First-principles data

r2SCAN+rVV10, without spin-orbit coupling, at 300 K run on InGa₂N₃ (Cmc2₁, orthorhombic) finished: density-of-states mass of the electrons = 0.14 mₑ, density-of-states mass of the holes = 2.30 mₑ
r2SCAN+rVV10, without spin-orbit coupling, at 300 K run on MgZn₂S₃ (Cmc2₁, orthorhombic) finished: density-of-states mass of the electrons = 0.23 mₑ, density-of-states mass of the holes = 2.15 mₑ